Simulation summary

| Compound | Case | Functional | Remark | E_CBM - E(+/−) [eV] |
|---|---|---|---|---|
| chlorine substituting for oxygen in amorphous InGaZnO4 with a low density of 5.24 g/cm³ | at an O site originally bonded to Zn at 1.99 Å, Zn at 2.00 Å, In at 2.05 Å, In at 2.16 Å | r²SCAN | a learned potential made the glass; not checked against measurements; one site in one model; the ion has left its site, so it's more like an interstitial near a neutral vacancy; includes a lasting rearrangement of the glass; in a larger cell the conduction band may take its electrons | -0.90 |